At the DFT-LDA level, La2AgAuO6 (lanthanum silver gold oxide) (Pm) shows a formation energy referenced to the Ama2 phases of LaAuO3 and LaAgO3 of -2.648 meV atom⁻¹.